Crystal  Case  Method  Remark  Bader net atomic charge on the reacting Al atom, transition state [e]  Bader net atomic charge on the reacting H atom, transition state [e]  Bader net atomic charge on the reacting Ga atom, transition state [e]
H-precovered AlN(0001)  reaction GaCH3(g) + H* → GaH(CH3)* (insertion in a surface bond) at a surface Al atom, H adatoms at 0.75 per surface atom, 1.00 nm² cell  r2SCAN+rVV10  the saddle may be that of another motion  2.34  -0.34  0.06